DFT results

* silicon monoselenide [No. 36]: r2SCAN+rVV10 calculated band gap E_g 0.61 eV
* Bi₂(SO₃)₃ [No. 14]: hybrid DFT (HSE06) calculated band gap E_g 4.70 eV
* Sr₁₆Sc₁₅GaO₄₀ [No. 8]: hybrid DFT (HSE06) calculated band gap E_g 5.40 eV
* Ba₂Cu₂ZrS₅ [No. 12]: HSE06+D3 calculated band gap E_g 0.88 eV